Task: estimate the rev-vdW-DF2 result for the reaction Rh(acac)(CO)<sub>2</sub>* → Rh(CO)<sub>2</sub>* + acac* on Rh(211) precovered with 7.9 NH per nm² (1.78 nm² cell, acac: acetylacetonate) (remark: DFT didn't follow the whole path).
Answer: Rh–O distance in the transition state, breaking bond 3.22 Å, ν<sub>imag</sub> of the transition state (magnitude, slab frozen) 44 cm⁻¹, net charge on the adsorbate at the saddle point (Bader partitioning) -0.93 e and ZPE correction to the forward barrier -0.06 eV